First-principles data

According to AM05, the calcium scandium rhenium oxide Ca₂ScReO₆ in Fm3̄m, #225 (remark: doubtful) has a net moment of 0.00 μB/atom.
According to PBE, the Fe-Cu-Pt-Ni compound Fe₂CuPtNi₄ in P2/m, #10 (periodic 1/1 multilayer) has a net moment of 1.05 μB/atom.
According to PBEsol, CoPtNi2Cu2 in P3m1 (1 + 1 superlattice) has a net moment of 0.46 μB/atom.
According to r²SCAN, Cs₂V₂I₃Br₃ in P6̄m2, #187 (periodic 1/1 multilayer) has a net moment of 0.60 μB/atom.